First-principles data

Q: What does DFT-LDA give for monoclinic InSeS in C2/m (remark: doubtful: it includes the strain energy of another functional's geometry)?
A: The heat of formation is -0.49 eV/atom.

Task: estimate the DFT (PBEsol) result for tetragonal WHfO4 in P4/nbm (remark: doubtful: a missing or small moment may come from starting with too little spin, or none).
Answer: DOS near EF (about ±0.4 eV) 0.612 states/eV per atom